DFT results

PdAl8 (I4/mmm); r2SCAN meta-GGA; volume 15.5 Å³/atom
PtCo4Ni3 (Pmm2); DFT (PBEsol); longest distance from Pt to its first shell of neighbours 2.594 Å
Yb2O2S (ytterbium oxysulfide) (P-3m1); SG4 (remark: 4f levels left out); hole mass (harmonic mean over directions) 0.880 m_e
In3B3N4Sb2 (Amm2); DFT-LDA; density of states within about 0.4 eV of the Fermi level 0.159 states/eV per atom